{"formula": "hexagonal NbS4W", "sg": "#187", "case": "neutral W interstitial, supercell size: 24 atoms", "xc": "DFT (LDA)", "remark": "doubtful", "mean density of states in a window of roughly ±0.4 eV centred on EF [states/eV per atom]": 0.360}
{"formula": "Mo6IrAu", "sg": "Pm-3", "case": "Pt substituting for Au, 1 in 4", "xc": "RPBE", "remark": "doubtful: the average over energy may be far from the value at the Fermi level itself, and can even change the other way", "mean density of states in a window of roughly ±0.4 eV centred on EF [states/eV per atom]": 1.061}